Simulation summary

Within DFT (r2SCAN), InGaAl₄As₆ [P3m1, No. 156] is found to have a formation energy of -0.5 eV atom⁻¹.
cadmium nitride [P6₃/mmc, No. 194] was studied in DFT (PBEsol), where its formation energy equals 0.5 eV atom⁻¹. Experimentally, Cd3N2 (Ia-3) has a formation enthalpy of 39.8 kcal/mol (298 K).
Within r2SCAN+rVV10, CsAuHgTe₂ [Cmme, No. 67] is found to have a formation energy of -0.5 eV atom⁻¹.
Within r2SCAN+rVV10, In5P2As3 [R3m] is found to have a formation energy of -0.4 eV atom⁻¹.
Within DFT (r2SCAN), Sn₂Ge₃ [R3m, No. 160] is found to have a formation energy of 0.0 eV atom⁻¹.
HfCoNiSi₃ [R3m, No. 160] was studied in DFT (LDA) (remark: doubtful: it includes the strain energy of another functional's geometry), where its formation energy equals -0.6 eV atom⁻¹.
Within PET-OMat-S (machine-learned potential), TaAu [P4/mmm, No. 123] is found to have a formation energy of 0.0 eV atom⁻¹.
Sc₄C₂SSe [P6̄m2, No. 187] was studied in rVV10, where its formation energy equals -1.3 eV atom⁻¹.
Zr4CN3 [I4/mmm] was studied in DFT (r2SCAN), where its formation energy equals -1.8 eV atom⁻¹.
In₅Al₃P₄Sb₄ [R3m, No. 160] was studied in r2SCAN+D4, where its formation energy equals -0.3 eV atom⁻¹.
Within DFT (r2SCAN), Zn4SnTe5 [R-3m] is found to have a formation energy of -0.2 eV atom⁻¹.
MgAg₄Sn [F4̄3m, No. 216] was studied in DFT (LDA), where its formation energy equals -0.1 eV atom⁻¹.
Ni₂Ga₂Si [P3̄m1, No. 164] was studied in SCAN+rVV10, where its formation energy equals -0.4 eV atom⁻¹.
Be3Zn3S2Se4 [Cm] was studied in SevenNet-l3i5 (machine-learned potential), where its formation energy equals -0.8 eV atom⁻¹.
Within RPA@r2SCAN, VTa [Cmmm, No. 65] is found to have a formation energy of 0.1 eV atom⁻¹.
Within DFT (r2SCAN), AlGaSbBi [I2₁2₁2₁, No. 24] is found to have a formation energy of -0.1 eV atom⁻¹.
La2Ir2Ni [Immm] was studied in DFT (r2SCAN), where its formation energy equals -0.6 eV atom⁻¹.
CrAu₄ [I4/m, No. 87] was studied in DFT (PBEsol) (remark: not the ground state), where its formation energy equals 0.1 eV atom⁻¹.
Li₂AgSn [Fm3̄m, No. 225] was studied in hybrid DFT (HSE06), where its formation energy equals -0.3 eV atom⁻¹.
Within MACE-MPA-0 (machine-learned potential), Ti₂NbAl₃ [P6̄m2, No. 187] is found to have a formation energy of -0.2 eV atom⁻¹.
Within r2SCAN+D3(BJ), HfSc₅Ru₄Ga₂ [I4/mmm, No. 139] is found to have a formation energy of -0.8 eV atom⁻¹.
AgAuHgSiSeTe₃ [P1, No. 1] was studied in DFT (PBEsol), where its formation energy equals -0.1 eV atom⁻¹.
Within PET-OMat-S (machine-learned potential), Mg₂ZnCd₃Se₆ [P1, No. 1] is found to have a formation energy of -0.8 eV atom⁻¹.
Within DFT (PBEsol), RaSrPd2O6 [P3m1] is found to have a formation energy of -1.5 eV atom⁻¹.
Gd2B [R-3m] was studied in hybrid DFT (HSE06), where its formation energy equals 0.1 eV atom⁻¹.
Ti2AuAgAl2 [P-6m2] was studied in hybrid DFT (HSE06) (remark: doubtful: it includes the strain energy of another functional's geometry), where its formation energy equals -0.3 eV atom⁻¹.
Within DFT (r2SCAN), GaBP₂ [Pmc2₁, No. 26] is found to have a formation energy of -0.3 eV atom⁻¹.
AuNi₂In [I4̄m2, No. 119] was studied in DFT (PBEsol), where its formation energy equals -0.1 eV atom⁻¹.
BaMgPH [P3m1, No. 156] was studied in optB88-vdW, where its formation energy equals -1.0 eV atom⁻¹.
Within hybrid DFT (HSE06), CsCuS [Cmcm, No. 63] is found to have a formation energy of -0.9 eV atom⁻¹.
Within DFT (PBEsol), CuIn₃Sb₂Te₂ [P4̄m2, No. 115] is found to have a formation energy of -0.1 eV atom⁻¹.
Within r2SCAN+SOC, BaSrPd₂Zn₂ [P3̄m1, No. 164] is found to have a formation energy of -0.6 eV atom⁻¹.